Within r2SCAN, N on Si's site near the interface of SiO2 on Si(001) (2.8 Å on the silicon side of interface no. 1) (remark: one site in one model; includes a wider rearrangement of the stack; the same calculation in HSE06 missed its lab check) is found to have a transition level above valence band of Si (0/-1) of 0.33 eV.
Within TASK, an N dangling bond (backed by two Si) near the interface of Si3N4 on Si(001) (3.1 Å into the amorphous Si3N4 from interface 1) (remark: one site in one model; one charge is only metastable; the glass itself may hold the carrier; the same calculation in HSE06 missed its lab check) is found to have a transition level above valence band of Si (0/-1) of -0.51 eV.
Within HSE06, interstitial H near the interface of HfO2/SiO2 on Si(001) (6.5 Å into the Si from interface 1, the upper (001) face of Si against SiO2, bonded to 2 Si at charge +1, bonded to 1 Si at charge -1) (remark: one site in one model; a metastable level; this method missed its lab check) is found to have a transition level above valence band of Si (0/-1) of 0.67 eV, a transition level below conduction band of Si (0/-1) of 0.45 eV, a transition level above valence band of amorphous SiO2 (0/-1) of 4.64 eV, a transition level below conduction band of amorphous SiO2 (0/-1) of 2.83 eV, a transition level above valence band of amorphous HfO2 (0/-1) of 3.89 eV and a transition level below conduction band of amorphous HfO2 (0/-1) of 1.67 eV.
Within HSE06, missing O atom near the interface of an Al2O3 film on Si(001) (in amorphous Al2O3, 4.3 Å from interface 1 (Al2O3 on the top Si(001) surface), site bonded to 3 Al) (remark: one site in one model; one charge is only metastable; includes a wider rearrangement of the stack; not converged with the cell's size; an unsure charge correction; a lower structure may be missing; this method missed its lab check) is found to have a transition level above valence band of Si (+2/+1) of 2.05 eV, a transition level below conduction band of Si (+2/+1) of -0.92 eV, a transition level above valence band of amorphous Al2O3 (+2/+1) of 4.58 eV and a transition level below conduction band of amorphous Al2O3 (+2/+1) of 0.86 eV.